{"compound": "Au₁₆Al₇Ge", "space_group": "Cmmm, no. 65", "system": "middle impurity pair", "method": "r2SCAN", "shortest distance between the two Ge atoms [Å]": 4.769}
{"compound": "Bi₆O₃GeS₅", "space_group": "Cm, no. 8", "system": "pair in the far arrangement", "method": "r²SCAN+rVV10", "shortest distance between the two Ge atoms [Å]": 6.775}
{"compound": "Ti₈Al₇Ge", "space_group": "Fmmm, no. 69", "system": "middle impurity pair", "method": "r2SCAN", "shortest distance between the two Ge atoms [Å]": 4.006}
{"compound": "In₄Al₇GeP₁₂", "space_group": "P1, no. 1", "system": "pair in the far arrangement", "method": "HSE06", "shortest distance between the two Ge atoms [Å]": 6.803}
{"compound": "Cd₂Al₇GeAs₈S₂", "space_group": "Pm, no. 6", "system": "short dopant–dopant distance", "method": "r2SCAN", "shortest distance between the two Ge atoms [Å]": 4.045}
{"compound": "In₂Ga₅GeP₂Sb₆", "space_group": "P1, no. 1", "system": "short dopant–dopant distance", "method": "r2SCAN", "shortest distance between the two Ge atoms [Å]": 4.483}
{"compound": "Ta4GeS7", "space_group": "Cm", "system": "close pair", "method": "r²SCAN+rVV10", "shortest distance between the two Ge atoms [Å]": 2.405}
{"compound": "Ga₁₁GeSe₆S₆", "space_group": "P3, no. 143", "system": "pair in the far arrangement", "method": "r²SCAN+D3(BJ)", "shortest distance between the two Ge atoms [Å]": 4.833}